## freestanding (010)-oriented ZrO2 thin film 6 cation layers thick, cut from the ferroelectric orthorhombic Pca2_1 phase, polar c axis, 2×1 supercell, clean surfaces
r2SCAN+rVV10 results
remark: not checked against measurements
mean Bader charge of the cations in cation layer 1, counted inward from the surface and averaged over the two faces: 2.59 e
mean Bader charge of the cations in cation layer 2, counted inward from the surface and averaged over the two faces: 2.67 e
mean Bader charge of the cations in cation layer 3, counted inward from the surface and averaged over the two faces: 2.68 e

## antipolar Pbca HfO2 (100) slab in vacuum (6 cation layers), indices for (a, b, c) = (10.0, 5.2, 5.0) Å, 1 H2O(ads) per 26 Å² on each side
r2SCAN+rVV10 results
remark: not checked against measurements
mean Bader charge of the cations in cation layer 1, counted inward from the surface and averaged over the two faces: 2.62 e
mean Bader charge of the cations in cation layer 2, counted inward from the surface and averaged over the two faces: 2.65 e
mean Bader charge of the cations in cation layer 3, counted inward from the surface and averaged over the two faces: 2.66 e

## freestanding (111)-oriented Hf0.5Zr0.5O2 thin film 5 cation layers thick, cut from the ferroelectric orthorhombic Pca2_1 phase, polar axis c, Hf and Zr in alternate planes, with 1 × (O replaced by N on the positive face and H⁺ added on the negative face) per 45 Å² cell
r2SCAN+rVV10 results
remark: not checked against measurements
average net cation charge from Bader analysis in cation layer 1, counted from the face with positive bound charge: 2.60 e
average net cation charge from Bader analysis in cation layer 2, counted from the face with positive bound charge: 2.66 e
average net cation charge from Bader analysis in cation layer 3, counted from the face with positive bound charge: 2.67 e
average net cation charge from Bader analysis in cation layer 4, counted from the face with positive bound charge: 2.68 e
average net cation charge from Bader analysis in cation layer 5, counted from the face with positive bound charge: 2.65 e